DFT results

hydroxylated m-HfO2(-111) with terminal and bridging OH coverages of 2.3 and 2.3 nm⁻², surface Hf atom (bonded to 6 O, and to O of the adsorbate; 1.8 Å below the adsorbate-free surface's top heavy atom) beside intact adsorbed COS, coverage 0.76 per nm²; PBEsol ΔSCF on r2SCAN+rVV10 geometries (remark: its lab check passed, but had no case like this; at best metastable, as a reacted form is lower; less sure for a transition metal in a compound); hafnium 4f7/2 core-electron binding energy shift (ΔCEBE) from the same level in the substrate 0.25 eV